First-principles data

an isolated Co adatom on strained Cu(111) (in-plane ε_xx = ε_yy = −1.5%) was studied in r2SCAN+rVV10, where its minimum adatom–Cu distance in the ground-state adsorption geometry equals 2.37 Å, its perpendicular height over the clean surface's highest atom, in the most favorable site equals 1.84 Å, its Bader charge at the lowest-energy site equals 0.23 e, its Hirshfeld spin moment (absolute value) of the adsorbed atom at its global-minimum adsorption site equals 2.10 μ_B and its E(hcp) − E(fcc) equals 0.014 eV.